Calculations on the reaction P(SiH3)3(g) → P(SiH3)2* + SiH3* (dissociative adsorption; P(SiH3)2 goes to the Si adatom and SiH3 to the Si rest atom) at an adatom and the nearest rest atom (bare Si and bare Si) on clean Si(111)-2×2 with adatoms (1.54 nm² cell) with rev-vdW-DF2//r²SCAN+rVV10 (remark: r2SCAN+rVV10 missed its lab check on barriers; a spin crossing wasn't calculated; the surface has already gained unpaired spins) yield an energy barrier measured from the adsorbed state of 0.13 eV and a ΔE‡_overall, largest rise from any state to a subsequent one of 0.13 eV.
Calculations on the reaction O-H* + Ta(NMe2)5 → O-Ta(NMe2)4* + HNMe2 (first ligand exchange) on La2O3 (0001) (hexagonal, hydroxylated, 10.0 OH/nm²) (slab model with a 1.20 nm² lateral cell) with rev-vdW-DF2//r²SCAN+rVV10 (remark: r2SCAN+rVV10 missed its lab check on barriers) yield an energy barrier measured from the adsorbed state of 0.21 eV, a transition state energy with respect to the isolated reactants of -0.69 eV, a reverse barrier height with respect to the products in their adsorbed state of 0.92 eV and an energetic span of the reaction path, desorption included (largest rise from any state to a later one) of 0.21 eV.
With rev-vdW-DF2//r²SCAN+rVV10, we obtain for the reaction Si2H6(g) → SiH3* + SiH3* (dissociative adsorption; SiH3 goes to the In atom and SiH3 to the Sb atom) at two bonded surface atoms (bare In and bare Sb) on InSb(110) surface without adsorbates (slab model with a 1.80 nm² lateral cell) (remark: r2SCAN+rVV10 missed its lab check on barriers) an energy barrier measured from the adsorbed state of 1.58 eV, a transition state energy with respect to the isolated reactants of 1.13 eV, a barrier for the reverse reaction of 1.68 eV and a ΔE‡_overall, largest rise from any state to a subsequent one of 1.58 eV.
Calculations on the reaction O-H* + O-WF5* → (O)2WF4* + HF (later ligand exchange; following O-H* + WF6 → O-WF5* + HF; the grafted W is bonded to two O of the surface) on hydroxylated m-HfO2(-111) with 2.3 terminal and 2.3 bridging OH per nm² (simulation box cross-sectional area: 1.31 nm2) with rev-vdW-DF2//r²SCAN+rVV10 (remark: r2SCAN+rVV10 missed its lab check on barriers) yield an energy barrier of 1.27 eV, a back-reaction barrier from the surface-bound products of 0.05 eV and an overall barrier for reaction and desorption, taken as the largest uphill energy difference from any earlier to any later state of 1.83 eV.
Calculations on the reaction O-Cu(acac)* + H2 → O-CuH* + Hacac (co-reactant's ligand exchange; following O-H* + Cu(acac)2 → O-Cu(acac)* + Hacac; the grafted Cu is bonded to one O of the surface) on α-cristobalite SiO2(101) surface with a single-silanol density of 4.9 nm⁻² (slab model with a 1.63 nm² lateral cell) with r²SCAN+rVV10 (remark: this method missed its lab check on barriers) yield an energy barrier measured from the adsorbed state of 1.16 eV, a transition state energy with respect to the isolated reactants of 1.07 eV, a reverse barrier height with respect to the products in their adsorbed state of 0.57 eV and an energetic span of the reaction path, desorption included (largest rise from any state to a later one) of 1.67 eV.
With RPBE//r²SCAN+rVV10, we obtain for the etch step (*Ge)3Ge(NH2) + H2O(g) → (*Ge)2Ge(NH2)(OH) + *GeH (H2O breaking the Ge-Ge back bond) on Ge(111) surface with each topmost Ge atom bonded to one H atom (simulation box with 1.25 nm² in-plane area) (remark: r2SCAN+rVV10 missed its lab check on barriers) an activation energy E_a with respect to the adsorbed reactant state of 2.41 eV, a barrier height relative to the separated reactants of 2.31 eV and a reverse activation barrier of 1.03 eV.
With HSE06-D3(BJ)//r²SCAN+rVV10, we obtain for the reaction SH* → S* + H* (decomposition of an adsorbed fragment; the group's H moves to a surface As atom that is three or more bonds from its site, and its S atom bonds to a surface In atom that is two bonds from its site) at two bonded surface atoms (In-SH and As-H) on otherwise clean InAs(110) (1.57 nm² cell) (remark: r2SCAN+rVV10 missed its lab check on barriers) an energy barrier of 0.99 eV and an E_b,rev from an intermediate state of 0.03 eV.
Calculations on the ligand transfer F* + GaCl3 → Cl* + GaFCl2, which hands Cl to a top Al atom (originally bonded to 2 O and 2 F) on fluorinated (0001)-oriented alpha-phase Al2O3, fluorine areal density 10.2×10¹⁴ cm⁻² (periodic surface cell, 1.37 nm² in area) with rev-vdW-DF2//r²SCAN+rVV10 (remark: r2SCAN+rVV10 missed its lab check on barriers; a higher saddle may lie on the way; the starting site has a lower form) yield an energy barrier from the adsorbed state of 0.50 eV, a TS energy relative to separated reactants of -0.40 eV and an energy barrier of the back reaction from the adsorbed products of 0.16 eV.
Calculations on the etch step (*GeH)(*Si)2Si(OH) + HF(g) + HF(g) → (*GeH)(*Si)2SiF + HF(g) + H2O(g) (HF replacing OH, with a second HF as the proton's relay) on Si0.5Ge0.5(100) with Si–OH and Ge–H on every dimer, alternating between the two sides of the row (target Si bound before the step to O at 1.66 Å, Ge at 2.47 Å and two Si neighbours at 2.35 and 2.36 Å, 1.66 Å bond severed, in-plane cell area 1.22 nm²) with RPBE//r²SCAN+rVV10 (remark: r2SCAN+rVV10 missed its lab check on barriers; one random arrangement of the alloy) yield an activation energy E_a with respect to the adsorbed reactant state of 1.04 eV, a barrier height relative to the separated reactants of 0.36 eV, an energy barrier for the back reaction from the adsorbed product complex of 0.97 eV and an overall reaction barrier, taken as the greatest climb from any state to a later one on the energy profile including desorption of 1.04 eV.
With RPBE//r²SCAN+rVV10, we obtain for the reaction O-H* + InEt3 → O-InEt2* + C2H6 (first ligand exchange) on amorphous InGaZnO4 with 6.9 OH per nm² (1.16 nm² cell) (remark: r2SCAN+rVV10 missed its lab check on barriers; one patch of a glass that a learned potential made) a reaction barrier with respect to the adsorbed initial state of 0.32 eV, an E_TS relative to the separated reactants of 0.49 eV, a back-reaction barrier from the surface-bound products of 1.49 eV and an overall barrier for reaction and desorption, taken as the largest uphill energy difference from any earlier to any later state of 0.49 eV.
With rev-vdW-DF2//r²SCAN+rVV10, we obtain for the etch step *YF3 + HF(g) → *YF3-F + H (on 1 O), where F is shared with Y (HF splitting its H-F bond) on fluorinated bixbyite-phase Y2O3(111), surface F density 9.3 nm⁻² (simulation box with 1.94 nm² in-plane area) (remark: not checked against measurements; the surface has many forms, and lower ones may exist) an activation energy E_a with respect to the adsorbed reactant state of 1.00 eV, a barrier height relative to the separated reactants of 0.23 eV and a reverse activation barrier of 0.11 eV.
With HSE06-D3(BJ)//r²SCAN+rVV10, we obtain for the reaction N-H* + N-Al(NH2)2* → (N)2Al(NH2)* + NH3 (condensation; following N-H* + AlMe3 → N-AlMe2* + CH4 and then N-AlMe2* + NH3 → N-AlMe(NH2)* + CH4 and then N-AlMe(NH2)* + NH3 → N-Al(NH2)2* + CH4; the grafted Al is bonded to one N and two NH2 of the surface) on β-Si3N4(0001) with 6.0 NH2 and 6.0 NH per nm² (1.50 nm² cell) (remark: not checked against measurements) an energy barrier of 0.56 eV and a back-reaction barrier from the surface-bound products of 0.11 eV.
Calculations on the reaction C2H5* + H* → C2H6(g) (recombinative desorption) at two bonded surface atoms (Al-C2H5 and As-H) on otherwise clean AlAs(110) surface (slab model with a 1.36 nm² lateral cell) with r²SCAN+rVV10 (remark: this method missed its lab check on barriers; a higher saddle may lie on the way) yield an energy barrier of 1.25 eV and a reverse barrier height with respect to the products in their adsorbed state of 1.55 eV.
With RPBE//r²SCAN+rVV10, we obtain for the reaction AlMe3 → AlMe2* + Me* (dissociative adsorption) on pristine Ni(111) surface (slab model with a 0.83 nm² lateral cell) (remark: r2SCAN+rVV10 missed its lab check on barriers; a lower path may exist) an energy barrier measured from the adsorbed state of 0.03 eV, a transition state energy with respect to the isolated reactants of -0.06 eV and a barrier for the reverse reaction of 0.35 eV.
With PBE0-D3(BJ) on r²SCAN+rVV10 geometries, we obtain for the reaction Ta-O + H2S → Ta-SH + H-O of one molecule with one Ta-O bond in vitreous Ta2O5 (for one representative 2.02 Å Ta–O bond, attacked Ta coordinated by 6 O, leaving O by 2 Ta, Ta–O–Ta angle 167°) (remark: barely checked against measurements; a learned potential made the glass; other bonds change too; probably about 0.2 eV too low, to judge by coupled cluster on molecules; the search is unsure in glasses with a metal; includes the molecule's move from another atom, where it may react more easily; the attacked bond doesn't fully break) a reaction barrier measured from the molecule's most stable state beside the bond of 1.63 eV.
Calculations on the ligand transfer O* + POCl3 → O-POCl2* + Cl*, which hands Cl to a top Mg atom (originally bonded to 5 O) on adsorbate-free MgO(100) (periodic surface cell, 1.41 nm² in area) with rev-vdW-DF2//r²SCAN+rVV10 (remark: not checked against measurements; a lower path may exist) yield an activation energy from the initial state of 0.32 eV, a TS energy relative to separated reactants of -0.23 eV, a reverse activation barrier, E_a,rev of 1.16 eV and a max_(i<j) (E_j − E_i) along the reaction path of 0.32 eV.
Calculations on the reaction Si-H* + SiH3(NiPr2) → Si-SiH3* + HNiPr2 (ligand exchange on a hydrogen-ended surface) on 4H-SiC(0001), with one H on each top Si atom (simulation box cross-sectional area: 0.98 nm2) with HSE06-D3(BJ)//r²SCAN+rVV10 (remark: not checked against measurements; a lower path may exist; on the hexagonally stacked one of this polytype's two terraces) yield a forward barrier, largest rise from a minimum to a saddle point of 1.89 eV, an E_TS relative to the separated reactants of 1.33 eV, a reverse barrier, largest rise from a minimum to a saddle of 1.65 eV and an overall barrier for reaction and desorption, taken as the largest uphill energy difference from any earlier to any later state of 1.89 eV.
With rev-vdW-DF2//r²SCAN+rVV10, we obtain for the ligand transfer F* + SnCl4 → Cl* + SnFCl3, which hands Cl to a top Li atom (originally bonded to 5 F) on (100) LiF (periodic surface cell, 1.18 nm² in area) (remark: r2SCAN+rVV10 missed its lab check on barriers; no saddle was found) an energy barrier from the adsorbed state of 1.05 eV and an effective barrier including desorption, defined as the largest rise from any state to a later state of 1.05 eV.
With rev-vdW-DF2//r²SCAN+rVV10, we obtain for the ligand transfer F* + SiHCl(CH3)2 → H* + SiFCl(CH3)2, which hands H to a top Al atom (originally bonded to 4 F and 2 O) on amorphous form of AlOF (periodic surface cell, 1.39 nm² in area) (remark: r2SCAN+rVV10 missed its lab check on barriers; a lower path may exist; one site of one small amorphous model; the barrier may be largely the molecule's release from another site; the starting site has a lower form) an energy barrier from the adsorbed state of 1.74 eV, a TS energy relative to separated reactants of 0.99 eV and an energy barrier of the back reaction from the adsorbed products of 0.26 eV.
With RPBE//r²SCAN+rVV10, we obtain for the ligand transfer F* + Ga(NMe2)3 → NMe2* + GaF(NMe2)2, which hands NMe2 to a top Zr atom (originally bonded to 6 F) on β-phase ZrF4(-111) (periodic surface cell, 1.80 nm² in area) (remark: r2SCAN+rVV10 missed its lab check on barriers; a higher saddle may lie on the way; a lower path may exist) an energy barrier from the adsorbed state of 0.97 eV, a TS energy relative to separated reactants of 1.12 eV and an energy barrier of the back reaction from the adsorbed products of 0.38 eV.
With ωB97M-V//r²SCAN+rVV10, we obtain for the reaction Cl* + H* → HCl(g) (recombinative desorption) at two bonded surface atoms (In-Cl and P-H) on otherwise clean InP(110) surface (slab model with a 1.47 nm² lateral cell) (remark: r2SCAN+rVV10 missed its lab check on barriers) an energy barrier of 1.65 eV, a reverse barrier height with respect to the products in their adsorbed state of 0.46 eV and an energetic span of the reaction path, desorption included (largest rise from any state to a later one) of 1.65 eV.
Calculations on the reaction NH3(g) + CH3* → NH2* + CH4(g) (exchange with a surface group; the molecule's H atom bonds to the surface group's C atom, and the rest of the molecule stays on the surface) at a surface Ga atom on otherwise H-covered GaN(0001), strained by −3.0% in its plane (H on three top atoms in four, a neighbouring Ga bears H, 0.99 nm² cell) with r²SCAN+rVV10 (remark: not checked against measurements) yield an energy barrier measured from the adsorbed state of 1.51 eV, a transition state energy with respect to the isolated reactants of -0.47 eV and a reverse barrier height with respect to the products in their adsorbed state of 0.19 eV.
With RPBE//r²SCAN+rVV10, we obtain for the ligand transfer Cl* + HCOOH → HCOO* + HCl, which hands HCOO to a top Cu atom (originally bonded to 3 Cl) on CuCl(110) (1.60 nm² cell) (remark: r2SCAN+rVV10 missed its lab check on barriers; a lower path may exist; the whole slab distorted, so it may not be the real surface) an energy barrier from the adsorbed state of 1.38 eV, a TS energy relative to separated reactants of 1.40 eV and an energy barrier of the back reaction from the adsorbed products of 0.52 eV.